First-principles data

Calculations on holes in 2H-CuO2Y (P63/mmc) with HSE06 + SOC yield an absolute Seebeck coefficient S(T = 900 K) at doping level N = 1e+18 cm⁻³ of 860 μV/K, an absolute Seebeck coefficient S(T = 900 K) at doping level N = 1e+19 cm⁻³ of 661 μV/K, an absolute Seebeck coefficient S(T = 900 K) at doping level N = 1e+20 cm⁻³ of 463 μV/K and an absolute Seebeck coefficient S(T = 900 K) at doping level N = 1e+21 cm⁻³ of 264 μV/K.

With r²SCAN with HSE06 band edges, we obtain for Fe_Hf in Hf2N2O (I4/mmm) (growth conditions giving the lowest defect formation energy) a ΔHf (EF = E_VBM + Eg/2) of 3.20 eV.

Calculations on AgBiTe2 (R-3m) with r²SCAN+rVV10 yield a N(EF) including spin-orbit coupling of 0.06 per eV per atom.

With r²SCAN shifted to the HSE06 gap + SOC, we obtain for C12H14BiBr5N2 (P21) an α_direct at λ = 589 nm of 8.1 per μm.